crystal	space group	system	method	remark	result
In4Ga3AlN8	P3m1	-1.5% biaxial strain in the (11-20) plane, other dimensions held	MACE-MPA-0 (machine-learned potential)	-	strain energy 6.083 meV/atom; mean in-plane stress (negative in compression) -4.839 GPa
In2GaAl2P5	R3m, no. 160	ε_biax = -0.5% in the (10-10) plane	PET-MAD-S 1.6+D3(BJ) (machine-learned potential)	-	strain energy 0.472 meV/atom; mean in-plane stress (negative in compression) -0.709 GPa
Si3Ge5	Pm, no. 6	ε_biax = +2% in the (010) plane	Tersoff (force field)	-	strain energy 9.508 meV/atom; mean in-plane stress (negative in compression) 3.417 GPa
KBBF (KBe2BO3F2)	R32, no. 155	ε_biax = -2.25% in the (0001) plane	GGA-PBE	-	strain energy 10.71 meV/atom; mean in-plane stress (negative in compression) -6.024 GPa
In4Al2N3As3	Pmm2, no. 25	ε_biax = -3% in the (001) plane	GGA-PBEsol	doubtful	strain energy 9.887 meV/atom
Cd5Se2Te3	I-4m2	+3.6% shear strain between [110] and [001]	CHGNet 0.3.0 (machine-learned potential)	-	strain energy 0.435 meV/atom; shear stress σs 0.102 GPa
rock-salt TiN	Fm-3m	+2% uniaxial strain along [001], other dimensions held	PET-OMat-S (machine-learned potential)	-	strain energy 5.823 meV/atom; uniaxial normal stress (compression negative) 9.324 GPa
TaN	P-62m	+3% biaxial strain in the (0001) plane	PET-OMat-S (machine-learned potential)	-	strain energy 39.89 meV/atom; mean in-plane stress (negative in compression) 17.87 GPa